Simulation summary

[PBE+D3(BJ)] PdTa2S3Se3 in Cm, atomically thin sheet, 1 layer: E_form = -0.7 eV/atom
[r2SCAN+D4] In4TeSe2S in Pm: E_form = -0.6 eV/atom
[PBE+D3(BJ)] Al3GaC2O2 in Pm: E_form = -1.0 eV/atom
[DFT-PBE] Co3Ge2 in P-6m2 (remark: doubtful: it includes the strain energy of another functional's geometry): E_form = -0.1 eV/atom
[MACE-MPA-0+D3(BJ) (machine-learned potential)] Ga5P4As in Cm: E_form = -0.4 eV/atom
[DFT-PBEsol] HfTiSi4 in Amm2: E_form = -0.7 eV/atom
[DFT (LDA)] CoNiAg2Cu4 in P4/nmm (remark: doubtful: it includes the strain energy of another functional's geometry): E_form = 0.2 eV/atom
[PBE+D3(BJ)] In2GaAlO6 in P-6m2 (remark: doubtful: it includes the strain energy of another functional's geometry): E_form = -2.0 eV/atom